interstitial H at the (101) twin boundary in monoclinic HfO2, charge -1e, solute coverage 1/0.82 nm⁻² / GGA-PBEsol (remark: not checked against measurements; no finite-size charge correction) / segregation energy of the most favorable segregation site, with respect to an interstitial site in bulk HfO₂ (negative for binding): -0.39 eV